Mn2Pd5Sb [Pbam], neutral Sb vacancy, 32-atom cell
functional: PBEsol
average nearest-neighbor outward relaxation at the defect site: -0.073 Å
largest atomic shift in the host crystal: 0.149 Å

tetragonal V3Fe2 [P4/mmm, tetragonal], (110) facet, film thickness 6.1 Å
functional: PBEsol
surface energy σ: 2.8 J m-2

HfTi5N5 [C2/m]
functional: r²SCAN
a: 9.590 Å
unit-cell parameter b: 4.315 Å
unit-cell parameter c: 6.042 Å
lattice angle β of the conventional cell: 108.6 deg

orthorhombic potassium silver carbonate [Pcca, orthorhombic], neutral V_C, 24-site supercell
functional: HSE06
remark: doubtful: the result may have an error that comes from the set-up or the analysis
maximum local spin moment: 0.775 μ_B

rhombohedral Sr2AsCl [R-3m, rhombohedral]
functional: MACE-MPA-0 (machine-learned potential)
average volume per atom: 32 Å³ per atom

tetragonal Sc4RuPd3 [P4/mmm, tetragonal]
functional: PBEsol
bulk modulus B_0: 132 GPa

monoclinic Sn3Ge5Si4 [Cm, monoclinic], Sb_Sn (next to 3 Ge and 1 Sn), 1 out of 9
functional: LDA
remark: doubtful: it includes the strain energy of another functional's geometry
substitutional energy: 0.4 eV

Zr3CoBi [P21/m], (010) surface, 7.9 Å film
functional: r2SCAN+rVV10
E_vac − E_F: 3.7 eV

Ba2OHI, (100) film, thickness ≈ 12 Å, indices referred to the ordered cell
functional: HSE06
calculated direct gap E_g,dir: 4.089 eV

InVSe2 [P-6m2]
functional: HSE06
calculated band-gap energy: 0.0 eV

tetragonal InGa2AlAs4 [I-4, tetragonal], neutral Al_In, 32-atom simulation cell, with respect to the elemental phases
functional: PBEsol
E_form: -0.4 eV

rhombohedral MgV2ZrO6 [R3, rhombohedral]
functional: HSE06
calculated occupied-unoccupied gap: 2.230 eV
maximum local spin moment: 1.662 μ_B

trirutile Cr2WO6, (100) facet, film thickness 9.1 Å
functional: HSE06
remark: not the ground state
maximum local spin moment: 2.567 μ_B

rhombohedral Y2Rh3Au [R-3m, rhombohedral], neutral Y_Au, 24-atom simulation cell, with respect to the elemental phases
functional: r²SCAN
E_form: 1.2 eV

rhombohedral Ti3TaC2N2 [R-3m, rhombohedral], neutral V_Ti (next to 6 N), 32-site supercell
functional: HSE06
electronic density of states near the Fermi level (within about 0.4 eV): 0.221 states/eV per atom

Mg5CuZn4 [P4/mmm], neutral Zn-on-Mg antisite (site 3 of 3), 40-atom cell
functional: PBEsol
electronic density of states near the Fermi level (within about 0.4 eV): 0.301 states/eV per atom

monoclinic AlSBr [C2/m, monoclinic], Cd_Al, 1 out of 12
functional: optB86b-vdW
remark: doubtful: it includes the strain energy of another functional's geometry
substitutional energy: 2.9 eV

monoclinic Ga4Al2P3As3 [Pm, monoclinic], neutral Al_As (site 1 of 3), 24-atom simulation cell, with respect to the elemental phases
functional: PBEsol
E_form: 3.3 eV

LaFe2Si [R-3m], (11-20) surface, 4.0 Å film
functional: r²SCAN
calculated band-gap energy: 0.0 eV

NbNi3, (0001) film, around 13 angstroms thick, outermost niobium swapped out for vanadium
functional: HSE06
calculated band-gap energy: 0.0 eV

cubic RhZnSb [F-43m, cubic], (110) facet, film thickness 8.6 Å
functional: HSE06
calculated band-gap energy: 0.0 eV

L10 NiFe [P4/mmm, tetragonal], W_Fe, 1 out of 16
functional: LDA
electronic density of states near the Fermi level (within about 0.4 eV): 0.957 states/eV per atom
spin polarization P close to the Fermi level: -27.38 %
total spin moment per cell: 44.96 μ_B
maximum local spin moment: 2.531 μ_B

BaIrIn2 [Cmcm], (001) surface, 8.1 Å film
functional: r2SCAN+SOC
E_vac − E_F: 3.6 eV

tetragonal BaZnAlSi2 [I-4m2, tetragonal], neutral V_Si, 25-site supercell
functional: HISS
electronic density of states near the Fermi level (within about 0.4 eV): 0.279 states/eV per atom

monoclinic Li2BaSiSTe2Se [Cm, monoclinic]
functional: LDA
average volume per atom: 25 Å³ per atom

NbRhSi [Pnma]
functional: HSE06
electronic density of states near the Fermi level (within about 0.4 eV): 0.241 states/eV per atom

CaPtCuGa2 [I-4m2], (100) surface, 6.2 Å film
functional: r²SCAN
E_vac − E_F: 3.8 eV

monoclinic Zr2TiC2 [C2/m, monoclinic], (010) facet, film thickness 7.0 Å
functional: r²SCAN
surface energy σ: 1.7 J m-2

orthorhombic La2Rh4AgAs3 [C222, orthorhombic]
functional: v2-sregTM
electronic density of states near the Fermi level (within about 0.4 eV): 0.560 states/eV per atom

zinc telluride
functional: LDA
calculated maximum bandgap in the neighbourhood of the Fermi energy: 1.335 eV
calculated occupied-unoccupied gap: 1.335 eV
measured: band gap = 2.28 eV (zincblende, 300 K)

palladium diselenide, (11-20) film, ~8 Å thick
functional: SOGGA
E_vac − E_F: 4.7 eV

2H-barium nickelate [P63/mmc, hexagonal]
functional: PBEsol
C44: 0.42 GPa
ν (Hill average): 0.400